compound  symmetry  case  theory  remark  result
(010) ordered AlAs0.5Sb0.5 surface  Pmc21  21.7 Å thick  r²SCAN+D3(BJ)  -  ionization energy 5.03 eV
In7As3Sb4  C2/m  Hg_{In} defect (next to 1 As and 5 Sb), substituted fraction x = 1/21  r²SCAN+SOC  doubtful: it includes the strain energy of another functional's geometry  ΔE_sub 0.43 eV